Simulation summary

compound; case; method; remark; layer adsorption energy per O atom, referenced to H2O(g) minus H2(g), exothermic negative [eV]
atomic O overlayer on the mixed Ni–Si-terminated (010) facet of NiSi; b < a < c, O coverage 10.4 nm⁻²; r²SCAN+rVV10 on rescaled rev-vdW-DF2 geometries; the same calculation in rev-vdW-DF2 missed its lab check on pure metals; -1.33